Calculated properties

We ran DFT (r2SCAN) on Ti3Tl in I4/mmm and found that its magnetic moment is 0.0 μB per atom.

We ran r²SCAN+rVV10 on K2MgBr4 in Cmmm and found that its magnetic moment is 0.0 μB per atom.

When CaNi2As2(102) in I4/mmm (spin-paired calculation) is calculated with DFT (r2SCAN), the work function is 4.3 eV.

When Al2CS in R-3m is calculated with DFT (r2SCAN), the density is 2.56 g/cm³, the energy above competing phases is -31 meV/atom and the cohesive energy is 5.16 eV/atom.

When SrMg2P2 in P-3m1 is calculated with r²SCAN+rVV10, the bulk modulus is 60 GPa.

When InGaSeS2 in Cmc2_1 is calculated with HSE06, with r²SCAN's spin-orbit correction, the calculated band gap in the cell is 2.44 eV.

When Sr2PdGa in R3m is calculated with r²SCAN+rVV10, the shear modulus is 7 GPa and the Young's modulus is 18 GPa.

When Th2C2As in C2/c is calculated with DFT (r2SCAN), the formation energy is -0.9 eV per atom.

When ClF3 in Pnma is calculated with hybrid DFT (HSE06), the calculated least direct gap is 4.90 eV.

When PbGa2GeS6 in Fdd2 is calculated with r²SCAN+rVV10, the volume is 24 Å³ per atom.

When antiperovskite Ti3InC in Pm-3m is calculated with DFT (r2SCAN), the resistivity at 300 K of a square wire 8 nm wide in r2SCAN is 65.4 μΩ cm.

When Th5PSe4 in I4/mmm is calculated with DFT (r2SCAN), the shear modulus is 35 GPa and the Young's modulus is 94 GPa.

When Li2AgF5 in C2/m is calculated with DFT (r2SCAN), the density is 3.33 g/cm³, the energy above competing phases is 119 meV/atom and the cohesive energy is 3.38 eV/atom.

When NaIO3 in Pnma is calculated with DFT (r2SCAN), the magnetic moment is 0.0 μB per atom.

When Ni5Pd2 in Ibam is calculated with DFT (r2SCAN), the volume is 12 Å³ per atom.

When SrCo4O8 in C2/m is calculated with r²SCAN+U, the calculated least direct gap is 1.49 eV.

We ran DFT (r2SCAN) on the (102) surface plane of cooperite (PtS) (remark: may be polar) and found that its surface energy is 1.2 J/m².

When L12 Fe3Ge(111) is calculated with DFT (r2SCAN), the work function is 4.7 eV.

We ran rev-vdW-DF2 on SmHI2 in P6_3/mmc and found that its formation energy is -1.3 eV per atom.

When ordered TeBrCl in P1 is calculated with r²SCAN+rVV10, the bulk modulus is 14 GPa.

We ran DFT (r2SCAN) on CaSc2O4 in Pnma and found that its formation energy is -3.7 eV per atom.

When Fe5Cr(PO4)6 in R3 is calculated with r²SCAN+U, the bulk modulus is 157 GPa.

When CaV3O8 in C2/m is calculated with hybrid DFT (HSE06), the formation energy is -2.6 eV per atom.

When VCo in Pm-3m is calculated with DFT (r2SCAN), the magnetic moment is 1.0 μB per atom.

We ran DFT (r2SCAN) on Ba5Y8Mn4O21 in I4/m and found that its shear modulus is 60 GPa and its Young's modulus is 156 GPa.

We ran DFT (r2SCAN) on ZnMn2S4 in Fd-3m and found that its bulk modulus is 83 GPa.

We ran the RPA on formation and cohesion (on r²SCAN's orbitals) on MgSiO3 in Pbcn and found that its cohesive energy by the RPA is 5.77 eV per atom and its formation energy by the RPA is -3.13 eV per atom. When it is measured, the formation enthalpy is -3087.9 kJ/mol for Mg2Si2O6 (protoenstatite, 298 K).

When zircon-type YPO4 is calculated with DFT (r2SCAN), the formation energy is -3.3 eV per atom.

When Ag2CdSiTe4 in I-42m is calculated with r²SCAN+rVV10, the bulk modulus is 48 GPa.

When NbCoSn in F-43m is calculated with DFT (r2SCAN), the calculated band gap is 1.2 eV.

When CaCuAs in P6_3/mmc is calculated with r²SCAN+rVV10, the bulk modulus is 73 GPa.

When Sc2Ti2O7 in Fd-3m is calculated with DFT (r2SCAN), the magnetic moment is 0.0 μB per atom.